First-principles data

Crystal	Space group	System	measured	Theory	Result
Ge1 Ni1 Zr4	I422	-	-	r2SCAN meta-GGA	a-axis length 6.541 Å; c-axis lattice parameter 5.401 Å; ρ 7.131 g/cm³; mean nearest-neighbour (NN) spacing 2.772 Å; minimum nearest-neighbour distance 2.700 Å
Cu1 Ga2 Sc2	C2/m	-	-	r2SCAN meta-GGA	a-axis length 9.935 Å; lattice constant b 4.127 Å; c-axis lattice parameter 9.765 Å; ρ 5.456 g/cm³; mean nearest-neighbour (NN) spacing 2.589 Å; conventional-cell β 117.1 deg
HfTiNi2	R-3m	-	-	r2SCAN meta-GGA	a-axis length 4.162 Å; c-axis lattice parameter 11.99 Å; ρ 9.515 g/cm³; mean nearest-neighbour (NN) spacing 2.511 Å; minimum nearest-neighbour distance 2.479 Å
cubic Laves phase YbAl2	-	-	a = 7.877 Å (Cu2Mg type)	r2SCAN meta-GGA	a-axis length 7.825 Å
Cs5 Cu1 O2 Te1	P4/mmm	-	-	r2SCAN meta-GGA	a-axis length 5.972 Å; c-axis lattice parameter 9.538 Å
cubic double perovskite Sr2AlTaO6	-	Ca substitutional on Sr (CaSr), substitution level 1/8	-	r2SCAN meta-GGA	a-axis length 7.772 Å; average of the 12 shortest interatomic distances from the doping site 2.729 Å; atomic volume change ΔΩ/Ω_0 -0.558 %
HgCoC4N4Se4	P1	-	-	r2SCAN meta-GGA	a-axis length 4.880 Å; lattice constant b 8.328 Å; c-axis lattice parameter 8.331 Å
Hf4 In1 N3	P6_3/mmc	O substitutional on N (ON) (site 2 of 2), substitution level 1/18	-	r2SCAN meta-GGA	a-axis length 3.213 Å; c-axis lattice parameter 25.32 Å; average of the 6 shortest interatomic distances from the doping site 2.301 Å; atomic volume change ΔΩ/Ω_0 0.079 %